Computed values

With r2SCAN meta-GGA, we obtain for Cl grain-boundary diffusion in fcc Ag along the Σ5 (210)[001] symmetric tilt boundary (remark: this method missed its lab check; may depend on the cell's width) an E_m of the Cl interstitial/interstitialcy along [12̄0] of 0.43 eV.